Crystal  Method  Remark  Ec(LaScO3) - Ec(Ba0.5Sr0.5TiO3) [eV]
interface of Ba0.5Sr0.5TiO3 with LaScO3, strained to LaScO3 (001)  a dielectric-dependent hybrid + spin-orbit coupling  this method failed a lab check: barrier for electrons  2.59